1. (CH3)2NNH2* → N(CH3)2* + NH2* on TaN(10-11) (ε phase, N-term.): RPBE//rev-vdW-DF2 activation energy from the adsorbed reactant 0.32 eV, energy of the activated complex relative to the reactant in the gas phase -0.58 eV
2. Mo(110): cyclo[C(CH2CH3)CH2CH2CHCHCH]* → cyclo[C(CH2CH3)CH2CHCHCHCH]* + H*: r2SCAN+rVV10//rev-vdW-DF2 (remark: the same calculation in rev-vdW-DF2 missed its lab check) activation energy from the adsorbed reactant 0.21 eV, energy of the activated complex relative to the reactant in the gas phase -2.84 eV
3. the reaction EtCpH* → (EtCp)* + H* on Co/Si-terminated CoSi2(110), EtCpH: 1-ethylcyclopentadiene: RPBE//rev-vdW-DF2 (remark: the reactant is unbound in this method, so this means little) activation energy from the adsorbed reactant 0.83 eV
4. splitting of chemisorbed AlCl3F into adsorbed AlCl2F and a chlorine adatom on Al-terminated Al3Ta(110): rev-vdW-DF2 (remark: this method missed its lab check) activation energy from the adsorbed reactant 0.02 eV